cubic Ir (Fm3̄m, #225), interstitial iridium, (Ir-Ir)_Ir dumbbell interstitial, ~⟨100⟩ orientation / r2SCAN meta-GGA / ΔV_rel, 108-site supercell: 29.3 Å3 / vibrational entropy of formation: 18.7 k_B / Bader charge on the interstitial Ir atom: -0.03 e